Sc5Mo2C7 (#65) / DFT (r2SCAN) / number of electrons in occupied 3d states per Sc atom 1.8 / occupied Sc 3d band centre relative to EF -2.53 eV / number of electrons in occupied 4d states per Mo atom 5.0 / occupied Mo 4d band centre relative to EF -3.10 eV / number of electrons in occupied 2p states per C atom 3.3 / occupied C 2p band centre relative to EF -3.79 eV
RbCuC2 (P4/mmm) / DFT (r2SCAN) / electron effective mass 0.53 mₑ
Li4FeIrO6 (#5) / r2SCAN+U shifted to the HSE06 gap / long-wavelength refractive index 2.75 / optical permittivity ε_opt 7.54 / long-wavelength birefringence 0.897 / Δn(589 nm) 2.242 / E_onset (direct absorption, α = 1/μm) 1.54 eV / computed absorption onset relative to the band gap 0.05 eV
CaAgSn2Se4 (P2/m) / r2SCAN+rVV10 / NN Ca–Se separation 2.89 Å / NN Ag–Se separation 2.90 Å / NN Sn–Se separation 2.92 Å